First-principles data

pyrite-type titanium(IV) oxide | r2SCAN+D3(BJ)-ATM | mean electronic dielectric constant ε<sub>∞</sub>: 8.595 | long-wavelength index of refraction (isotropic average): 2.932 | birefringence (n<sub>e</sub> − n<sub>o</sub>): 0.000 [experimental value: TiO2 (phase not stated): refractive index 2.71 (polymorph); TiO2 (rutile, P42/mnm): electronic permittivity 7.37 (weighted mean over directions), size of the birefringence 0.287 (mean value)]
ordered Ba<sub>0.8</sub>Ca<sub>0.2</sub>Te (space group I4/mmm, #139) | HLE16 | mean electronic dielectric constant ε<sub>∞</sub>: 4.793 | long-wavelength index of refraction (isotropic average): 2.189
AgLiTe (space group Pnma, #62) | DFT-PBEsol (remark: doubtful) | mean electronic dielectric constant ε<sub>∞</sub>: 11.57 | long-wavelength index of refraction (isotropic average): 3.401
MgAgScTe<sub>3</sub> (space group Cm, #8) | DFT-PBEsol | mean electronic dielectric constant ε<sub>∞</sub>: 7.664 | long-wavelength index of refraction (isotropic average): 2.768
TlPbBr3 (space group R3c) | DFT-PBEsol | mean electronic dielectric constant ε<sub>∞</sub>: 5.012 | long-wavelength index of refraction (isotropic average): 2.239
trilithium arsenide (space group Pm-3n, #223) | DFT-PBEsol (remark: doubtful) | mean electronic dielectric constant ε<sub>∞</sub>: 9.620 | long-wavelength index of refraction (isotropic average): 3.102 [experimental value: Li3As (P63/mmc): refractive index 2.28 (at 589 nm)]
Cu<sub>2</sub>Ga<sub>2</sub>STe<sub>3</sub> (space group C2, #5) | r2SCAN+D3(BJ)-ATM (remark: doubtful) | mean electronic dielectric constant ε<sub>∞</sub>: 10.79 | long-wavelength index of refraction (isotropic average): 3.285
Rb<sub>2</sub>K<sub>2</sub>CdP<sub>2</sub> (space group R-3m, #166) | DFT-PBEsol (remark: doubtful) | mean electronic dielectric constant ε<sub>∞</sub>: 5.077 | average κ<sub>L</sub> at 300 K: 0.773 W/(m K) | lattice thermal conductivity perpendicular to the c axis at 300 K: 0.784 W/(m K) | lattice thermal conductivity in the c direction at 300 K: 0.752 W/(m K) | κ<sub>l</sub>,avg (300 K, no isotope scattering): 0.776 W/(m K) | long-wavelength index of refraction (isotropic average): 2.253
rubidium potassium copper phosphide RbK2Cu3P2 (space group R-3m, No. 166) | DFT-r2SCAN | mean electronic dielectric constant ε<sub>∞</sub>: 6.667 | long-wavelength index of refraction (isotropic average): 2.582
SrAcAlO<sub>4</sub> (space group I4mm, #107) | HLE16 | mean electronic dielectric constant ε<sub>∞</sub>: 3.643 | long-wavelength index of refraction (isotropic average): 1.909 | birefringence (n<sub>e</sub> − n<sub>o</sub>): -0.001
AlPOTeSe<sub>2</sub> (space group P1, #1) | DFT-r2SCAN | mean electronic dielectric constant ε<sub>∞</sub>: 5.454 | long-wavelength index of refraction (isotropic average): 2.335
In3Al4P3As4 (space group R3m) | DFT-PBEsol (remark: doubtful) | mean electronic dielectric constant ε<sub>∞</sub>: 10.48 | average κ<sub>L</sub> at 300 K: 16.28 W/(m K) | lattice thermal conductivity perpendicular to the c axis at 300 K: 19.55 W/(m K) | lattice thermal conductivity in the c direction at 300 K: 9.757 W/(m K) | κ<sub>l</sub>,avg (300 K, no isotope scattering): 16.31 W/(m K) | long-wavelength index of refraction (isotropic average): 3.237
KTlI<sub>2</sub> (space group R3m, #160) | AM05 | mean electronic dielectric constant ε<sub>∞</sub>: 3.875 | long-wavelength index of refraction (isotropic average): 1.969 | birefringence (n<sub>e</sub> − n<sub>o</sub>): -0.002
Be4ZnCdSe6 (space group P1) | DFT-PBEsol | mean electronic dielectric constant ε<sub>∞</sub>: 6.628 | long-wavelength index of refraction (isotropic average): 2.575
thortveitite-type scandium digermanate | DFT-r2SCAN | mean electronic dielectric constant ε<sub>∞</sub>: 3.576 | long-wavelength index of refraction (isotropic average): 1.891 [experimental value: refractive index 1.847]
Hf2SiGeO8 (space group I-4m2) | DFT-r2SCAN | mean electronic dielectric constant ε<sub>∞</sub>: 3.836 | long-wavelength index of refraction (isotropic average): 1.959 | birefringence (n<sub>e</sub> − n<sub>o</sub>): 0.078